DFT results

## a-InGaZnO4 cooled at a rate of 270 × 10¹² K/s, O atom (bonded to 1 In, 1 Ga and 1 Zn; to 1 In, 1 Ga and 2 Zn without the defect; 3.47 Å from the defect) at an O vacancy holding one H (charge +1; as H on metal; the missing O was bonded to 1 In and 2 Zn; nearest metals Zn at 1.8 Å, In at 2.2 Å, Zn at 2.3 Å, In at 2.8 Å and Ga at 3.1 Å)
r²SCAN results
remark: such values missed their lab check; a learned potential made the glass; includes a lasting rearrangement of the glass
C_Q(¹⁷O): 3.93 MHz
quadrupolar asymmetry parameter ηQ: 0.66